r²SCAN predicts that Cu diffusion along the (10-12)[1-210] symmetric tilt grain boundary in hcp Ru (remark: this method missed its lab check) has a segregation energy from the energetically most favorable site in bulk ruthenium (negative if exothermic) of -0.57 eV.